formula	space group	case	theory	electronic density of states near the Fermi level (within about 0.4 eV) [states/eV per atom]
intermetallic YAg5Al7	C2, No. 5	Al-site Ga (next to 6 Ag, 7 Al and 1 Y), 1 in 14	r2SCAN+SOC	0.241
beta-NiAl	-	Al-site Pt, 1 in 16	PBEsol	0.447
intermetallic La3Cu4Zn7	C2/m, No. 12	-	r2SCAN	0.518
intermetallic RhPdCuAl	F-43m, No. 216	neutral Rh-on-Pd antisite, 32-atom cell	N12	0.448
Pd3As (palladium arsenide)	P1, No. 1	neutral As vacancy, 32-atom cell	HSE06	0.366
intermetallic Ba2MgAu4Zn3	P-4m2, No. 115	neutral Zn vacancy (4-fold site), 30-atom cell	PBEsol	0.484
Sr3La3ScSe8 (strontium lanthanum scandium selenide)	R-3m, No. 166	neutral Se vacancy (5-fold site), 30-atom cell	PBEsol	0.477
intermetallic ZrIrPtZn	I-4m2, No. 119	Zr-site Hf, 1 in 8	LDA	0.312